Computed values

- CuAsTe3 (space group Cmc21), (010) surface, 9.3 Å film: r²SCAN (remark: doubtful) workfunction 4.47 eV
- BaPdGe (space group P213), (001) surface, 10.1 Å film: HISS workfunction 3.01 eV
- PdIn, thin (001)-oriented layer, thickness ~10 Å, Sn replacing the outermost In atoms: GAM workfunction 4.11 eV
- CaLa2Ru (space group C2/m, #12), (100) face, 18.8 Å thick film: HSE workfunction 2.67 eV
- Ru5Ni2 (space group R-3m), (10-11) surface, 11.4 Å film: GGA-PBEsol workfunction 4.87 eV
- NbW4Mo (space group Cmm2, #35), (100) face, 9.5 Å thick film: GGA-PBEsol workfunction 4.21 eV
- Ti5VRh6 (space group Immm, #71), (001) face, 12.1 Å thick film: HISS workfunction 4.33 eV
- Zr3TaN2 (space group Cmcm, #63), (010) face, 11.0 Å thick film: r²SCAN workfunction 3.62 eV
- Ti2BN (space group Cmcm, #63), (001) face, 4.5 Å thick film: HSE workfunction 3.47 eV
- Sc3Ru2NiSn3, thin (10-10)-oriented layer, film thickness ~13 Å, plane indexed on the ordered lattice, Hf replacing the outermost Sc atoms: GGA-PBEsol workfunction 4.25 eV
- EuPtGe (space group P213), (001) surface, 6.5 Å film: r²SCAN workfunction 3.63 eV
- Sr3Ca5 (space group R-3m), (11-20) surface, 4.0 Å film: GGA-PBEsol workfunction 2.75 eV
- ZrTiCu, thin (110)-oriented layer, roughly 9 angstroms thick: r²SCAN workfunction 3.91 eV
- NiAg2Al4 (space group I4mm, #107), (100) face, 7.1 Å thick film: HSE (remark: doubtful: the cells may differ in a second way, such as a distortion that only some of them made, so their differences needn't come from the stated change) workfunction 4.22 eV
- WMoIrAg, thin (001)-oriented layer, film thickness ~10 Å, plane indexed on the ordered lattice, Ru replacing the outermost Mo atoms: LDA workfunction 5.18 eV
- ScPdSi, thin (11-20)-oriented layer, film thickness ~11 Å, plane indexed on the ordered lattice, Au replacing the outermost Pd atoms: GGA-PBEsol workfunction 4.48 eV
- SrRhGa3 (space group I4mm, #107), (100) face, 6.5 Å thick film: r2SCAN+SOC workfunction 3.62 eV
- FeCuO3 (space group R-3, #148), (0001) face, 18.2 Å thick film: GGA-PBEsol (remark: not the ground state) workfunction 5.33 eV
- LaPtGa3 (space group I4mm), (100) surface, 6.5 Å film: HSE workfunction 3.99 eV
- Hf2VZn (space group P4/mmm, #123), (110) face, 11.6 Å thick film: r²SCAN workfunction 4.32 eV
- TiRh5Ga4 (space group P4/mmm, #123), (110) face, 6.2 Å thick film: r2SCAN+SOC workfunction 4.70 eV
- IrCo2 (space group P-6m2, #187), (11-20) face, 3.9 Å thick film: HSE (remark: not the ground state) workfunction 4.49 eV
- In8Se (space group I4/mmm), (100) surface, 11.3 Å film: vdW-DF3-opt2 workfunction 4.13 eV
- Nb2W2Mo (space group Fmm2), (010) surface, 9.0 Å film: BEEF-vdW workfunction 4.77 eV